Computed values

Nb6MnRh [I4/mmm] / r2SCAN / states at the Fermi level 0.62 per eV per atom
C24H24I2S2Si2 [P-1] / r2SCAN+rVV10 / electron mass (at 7° from the normal to the bc plane) 2.7 m_e / electron mass (at 2° from b) 9.7 m_e
Mg(HF2)2 [Fddd] / r2SCAN / electron density of states mass 0.53 m_e / effective density of conduction states at 300 K 9.6e+18 per cm³ / distance to the next conduction band 4.56 eV / hole mass 6.5 m_e / hole density of states mass 9.2 m_e / effective density of valence states at 300 K 7e+20 per cm³
SrHI2 [C2/m] / r2SCAN+rVV10 / hole mass (at 6° from the normal to the bc plane) 0.59 m_e / hole mass (along b) 1.8 m_e / hole mass (at 6° from c) 3.2 m_e